HfZr2TiS6O2 in C2, No. 5 was studied in rMS-RPBEl, where its directionally averaged hole effective mass (harmonic mean) equals 0.904 m₀.

Cd2SnGeP2As2 in C2, No. 5 was studied in DFT (PBEsol), where its Voigt–Reuss–Hill shear modulus equals 29.35 GPa, its modulus of elasticity (Hill average) equals 76.17 GPa, its ω_max(Γ) of the simulation cell equals 339.3 cm^-1, its enthalpy of mixing ΔH_mix from the I212121 end members CdSnPAs and CdGePAs equals 3.183 meV per atom, its isotropic Poisson ratio (VRH) equals 0.298 and its longitudinal acoustic velocity (polycrystalline average) equals 4.415 km/s.

A (11-20)-oriented surface of MnHgTe2 in R-3m, No. 166 (t_film = 5.7 Å) was studied in r2SCAN meta-GGA, where its density of states within about 0.2 eV of the Fermi energy equals 0.416 states/eV per atom, its spin polarisation near the Fermi level equals 51.08 % and its maximum local spin moment equals 3.919 Bohr magnetons.

A Mo-on-Nb substitution (Mo_Nb) in LiNbO2 in R3m, No. 160 (substitution level 1/13) was studied in DD-RSH-CAM, where its total spin moment per cell equals 1 Bohr magnetons.

A neutral Sn-site vacancy (V_Sn) in CsSnF2Br in Cm, No. 8 (relative to the pure elements, supercell of 35 atoms) was studied in r2SCAN meta-GGA (remark: doubtful: it includes the strain energy of another functional's geometry), where its E_form equals 0.48 eV.

Within DFT (PBEsol), a neutral Mo-site vacancy (V_Mo) in Rb2MoBr5I in I4mm, No. 107 (relative to the pure elements, supercell of 36 atoms) is found to have an E_form of 2.60 eV.

Within r2SCAN meta-GGA, Bi substituting for Cu in Ba2CuO3 in Immm (20% Bi) (remark: doubtful: the cells may differ in a second way, such as a distortion that only some of them made, so their differences needn't come from the stated change) is found to have a density of states within about 0.4 eV of the Fermi energy of 0.186 states/eV per atom.

Within DFT-LDA, a (100)-oriented surface of Sc2Si3 in Fdd2, No. 43 (t_film = 9.0 Å) is found to have a density of states within about 0.2 eV of the Fermi energy of 0.579 states/eV per atom.